* tetragonal Y$_3$Rh$_2$In (P4/mmm), (110)-oriented surface, 7.2 Å film: LDA (remark: doubtful: it includes the strain energy of another functional's geometry) γ$_{surf}$ 1.33 J m⁻²
* WPt3Cu2 (P4/mmm), (101) surface, 10.7 Å film: r2SCAN γ$_{surf}$ 2.14 J m⁻²
* hexagonal Ca$_3$CuIn$_3$Si$_2$ (P$\bar{6}$2m), (10$\bar{1}$0)-oriented surface, 12.5 Å film: PBEsol γ$_{surf}$ 0.94 J m⁻²
* orthorhombic Pd$_5$Sn$_2$ (Ibam), (110)-oriented surface, 11.5 Å film: PET-OMAD-S (machine-learned potential) γ$_{surf}$ 1.11 J m⁻²
* monoclinic RbTiSe$_2$ (C2/c), (001)-oriented surface, 5.5 Å film: HSE03 (remark: doubtful: it includes the strain energy of another functional's geometry) γ$_{surf}$ 0.55 J m⁻²
* tetragonal HfCo$_4$Ge$_6$ (I$\bar{4}$2m), (001)-oriented surface, 12.8 Å film: HSE06 (remark: doubtful: it includes the strain energy of another functional's geometry) γ$_{surf}$ 1.43 J m⁻²
* rhombohedral CuGeAsS (R3m), (11$\bar{2}$0)-oriented surface, 3.8 Å film: SevenNet-0 (machine-learned potential) γ$_{surf}$ 0.31 J m⁻²
* cubic IrPtSi (F$\bar{4}$3m), (110)-oriented surface, 9.9 Å film: r2SCAN γ$_{surf}$ 2.19 J m⁻²
* trigonal TaV$_3$Ga$_2$C$_2$ (P3m1), (11$\bar{2}$0)-oriented surface, 4.4 Å film: r2SCAN+D3(BJ)-ATM (remark: doubtful: it includes the strain energy of another functional's geometry) γ$_{surf}$ 2.82 J m⁻²
* orthorhombic Cd$_3$ZnS$_2$Se$_2$ (Amm2), (010)-oriented surface, 15.8 Å film: r2SCAN (remark: doubtful: it includes the strain energy of another functional's geometry) γ$_{surf}$ 0.40 J m⁻²
* SrCa2Te3 (P-3m1), (10-10) surface, 11.8 Å film: HSE12s+SOC (remark: doubtful: it includes the strain energy of another functional's geometry) γ$_{surf}$ 0.91 J m⁻²
* Y2AgSe (Cmcm), (001) surface, 4.1 Å film: LDA (remark: doubtful: it includes the strain energy of another functional's geometry) γ$_{surf}$ 1.34 J m⁻²
* chalcopyrite AgGaS2 (I-42d), (110) surface, 8.0 Å film: PET-OMAD-S (machine-learned potential) γ$_{surf}$ 0.40 J m⁻²
* CsNiBr3 (P63/mmc), (11-20) surface, 11.1 Å film: PBEsol γ$_{surf}$ 0.16 J m⁻²
* tetragonal MnCo$_2$Ga$_3$ (P4/mmm), (110)-oriented surface, 3.9 Å film: r2SCAN (remark: doubtful) γ$_{surf}$ 1.34 J m⁻²
* orthorhombic Nb$_3$Ru (Immm), (010)-oriented surface, 9.0 Å film: optPBE-vdW (remark: doubtful: it includes the strain energy of another functional's geometry) γ$_{surf}$ 2.37 J m⁻²
* TaCo2B4 (Immm), (001) surface, 12.4 Å film: BEEF-vdW (remark: doubtful: it includes the strain energy of another functional's geometry) γ$_{surf}$ 2.67 J m⁻²
* tetragonal YbPb (P4/mmm), (110)-oriented surface, 10.0 Å film: HSE06 (remark: doubtful: it includes the strain energy of another functional's geometry) γ$_{surf}$ 0.51 J m⁻²
* tetragonal CaInAs (P4/nmm), (100)-oriented surface, 12.5 Å film: r2SCAN γ$_{surf}$ 0.80 J m⁻²
* K2CdGeSe4 (I-4), (100) surface, 3.8 Å film: PBEsol γ$_{surf}$ 0.26 J m⁻²
* NaLiSeO4 (I-4), (100) surface, 13.2 Å film: SevenNet-0 (machine-learned potential) γ$_{surf}$ 0.33 J m⁻²
* orthorhombic AuAl (Pnma), (010)-oriented surface, 3.5 Å film: LDA+SOC γ$_{surf}$ 1.42 J m⁻²
* cubic MoCr (Pm$\bar{3}$m), (110)-oriented surface, 6.3 Å film: HSE06 (remark: doubtful: it includes the strain energy of another functional's geometry) γ$_{surf}$ 3.60 J m⁻²
* orthorhombic NbRuP (Pnma), (001)-oriented surface, 14.3 Å film: HSE06 (remark: doubtful: it includes the strain energy of another functional's geometry) γ$_{surf}$ 2.98 J m⁻²
* monoclinic ordered Rb$_{0.2}$Na$_{0.8}$I (C2/m), (110)-oriented surface, 8.8 Å film: LDA (remark: doubtful: it includes the strain energy of another functional's geometry) γ$_{surf}$ 0.30 J m⁻²
* hexagonal Ni$_2$Sn (P6$_3$/mmc), (10$\bar{1}$0)-oriented surface, 11.0 Å film: HSE06 (remark: doubtful: it includes the strain energy of another functional's geometry) γ$_{surf}$ 1.76 J m⁻²
* Cu2SnTe3 (Imm2), (100) surface, 4.3 Å film: HSE06 (remark: doubtful: it includes the strain energy of another functional's geometry) γ$_{surf}$ 0.25 J m⁻²
* Au3In2Bi2 (C2/m), (001) surface, 17.2 Å film: HSE12s (remark: doubtful: it includes the strain energy of another functional's geometry) γ$_{surf}$ 0.19 J m⁻²
* hexagonal RbZnP (P6$_3$/mmc), (11$\bar{2}$0)-oriented surface, 6.1 Å film: r2SCAN+D4 γ$_{surf}$ 0.56 J m⁻²
* Mo3InS3 (P63/m), (0001) surface, 11.1 Å film: r2SCAN+SOC (remark: doubtful: it includes the strain energy of another functional's geometry) γ$_{surf}$ 0.99 J m⁻²
* trigonal NiAu$_2$Sb$_6$ (P$\bar{3}$1m), (11$\bar{2}$0)-oriented surface, 10.2 Å film: PET-OMat-S (machine-learned potential) γ$_{surf}$ 0.50 J m⁻²
* LiVTiSe4 (Cm), (010) surface, 3.5 Å film: PBEsol γ$_{surf}$ 0.41 J m⁻²